Computed values

When Fr₂Se(110) surface (space group Fm3̄m) (film thickness 6.0 Å) is calculated with r2SCAN, the ionization potential is 2.93 eV. When a 2D form of Sb₆Se₂Te₇ (space group Cm) (1-layer-thick film) is calculated with HSEsol (remark: doubtful), the ionization potential is 5.23 eV. When perovskite calcium metaplumbate(100) surface (film thickness 5.9 Å) is calculated with MS-B86bl, the ionization potential is 5.59 eV. When CdCu₂GeS₃Te(010) surface (space group Cm) (film thickness 4.0 Å) is calculated with HSE06, the ionization potential is 6.21 eV. When Bi₂ZnBa₂(100) surface (space group Cmc2₁) (film thickness 4.9 Å) is calculated with PBEsol, the ionization potential is 2.82 eV. We ran r2SCAN on a sheet of SnZnSe2 (space group P63mc) (2 layers) (remark: doubtful) and found that its ionization potential is 6.45 eV. We ran PBEsol+D3(BJ) on CdNaSbS₃(110) surface (space group C2/c) (film thickness 8.5 Å) and found that its ionization potential is 4.94 eV. We ran PBEsol+D3 on neutral V_Se in a sheet of InSbSeTe₂ (35-atom supercell) (remark: doubtful) and found that its ionization potential is 5.00 eV. We ran PBEsol on SnGe₄Si(100) surface (space group I4̄m2) (slab thickness 6.1 Å, H-passivated) and found that its ionization potential is 4.49 eV. When CuScBaSe₃(010) surface (space group P2₁/m) (film thickness 8.0 Å) is calculated with HSE06, the ionization potential is 5.36 eV. When Bi₃SbSe₆(010) surface (space group P2₁/m) (film thickness 6.1 Å) is calculated with N12 (remark: doubtful: the cells may differ in a second way, such as a distortion that only some of them made, so their differences needn't come from the stated change), the ionization potential is 4.87 eV. We ran r2SCAN on a thin (110)-oriented layer of FeLiCs₂Cl₆ (about 14 Å thick, with fluorine in place of the outermost chlorine) and found that its ionization potential is 6.64 eV. When the (100) surface plane of indium sulfide (In₂S₃) (space group P2₁/m) (film thickness 12.4 Å) is calculated with LDA, the ionization potential is 6.70 eV. When a 2D form of YFBr₂ (space group Immm) (2 layers thick) is calculated with rVV10, the ionization potential is 7.44 eV. We ran PBEsol on NbTaSnO₆(010) surface (space group Cm) (film thickness 5.8 Å) and found that its ionization potential is 6.80 eV. When the (010) surface of In3GaNAs3 (space group Cm) (10.1 Å film) is calculated with HSE12s, the ionization potential is 5.37 eV.